Calculated properties

K7NbAs4 in Pmn21 / r2SCAN+rVV10 / V$_{zz}$ at the Nb nucleus: 1.10 ×10²¹ V/m² / EFG asymmetry parameter η at the Nb site: 0.42 / Nb NQCC (absolute value): 8.51 MHz / position of the highest-frequency peak in the niobium NQR spectrum: 1.40 MHz